We ran RPBE on Mn2PtNi (Pmmm, no. 47) (biaxial ε∥ = +1.5%, (001) plane) (remark: doubtful) and found that its density of states within about 0.2 eV of the Fermi level is 1.497 states/eV per atom, its mean Fermi velocity is 1.938 10⁵ m/s, its energy relative to the unstrained cell is 7.770 meV/atom and its mean in-plane stress, positive in tension is 6.503 GPa. We ran GGA-PBE on AgCu2In (F-43m, no. 216) (at p = 6 GPa) and found that its density of states within about 0.2 eV of the Fermi level is 0.267 states/eV per atom and its mean Fermi velocity is 12.88 10⁵ m/s.